Calculated properties

Formula  System  Theory  Remark  Result
fcc Rh Σ5(001) twist GB with Ni solute  GB solute coverage = 1.38 atoms nm⁻²  DFT (PBEsol)  the same calculation in r2SCAN missed its lab check  segregation energy at the most favorable segregation site, referenced to the lowest-energy bulk Rh site (negative means segregation is favorable) -0.18 eV
Ru hopping along the Rh/TiN coincidence interface (Rh(111) ∥ TiN(111), N-terminated)  surface cell ratio 16:13, misorientation 13.9°, ε1 = -0.4% and ε2 = -0.4% in TiN  RPBE  the same calculation in r2SCAN missed its lab check; an idealized interface; not relaxed in its magnetic state  segregation energy, E_seg, with respect to the most stable bulk site in Rh (negative for attraction) -0.10 eV